DFT results

## clean silicon (111) surface with a 2×2 array of adatoms, reaction SiH2Br2(g) → SiH2Br* + Br* (dissociative adsorption; SiH2Br goes to the Si rest atom and Br to the Si adatom) at an adatom and the nearest rest atom (bare Si and bare Si), 1.54 nm² surface cell
r2SCAN+rVV10 results
d(Si–Si) at the TS (bond formed): 2.47 angstrom
TS distance between the Br and Si atoms that become bonded: 2.82 angstrom
transition-state interatomic distance of the Si–Br bond broken in the reaction: 2.49 angstrom
lower bound on ν_imag at the transition state: 111 1/cm